Simulation summary

gas-phase dissociation GeMe3(OCH2CF3) → GeMe3 + OCH2CF3; B2GP-PLYP-D3(BJ)//ωB97X-D3(BJ) (remark: not checked against measurements); energy required to break the bond at T = 0 K 4.25 eV